Computed values

SnCdRb₂Te₄ [#121] by r²SCAN => magnetic moment 0.0 μB/atom